Calculated properties

## vanadium nitride (VN) in P-6m2, solute La atoms, rich limits set by the pure elements or spontaneous vacancies, ignoring other compounds
r2SCAN results
remark: this method missed its lab check; this route is in doubt
equilibrium Ea for V-vacancy-assisted diffusion from the ground-state site, V-rich: 5.72 eV
activation energy for V-vacancy-mediated diffusion at equilibrium under N-rich conditions, referenced to the most stable site: 3.01 eV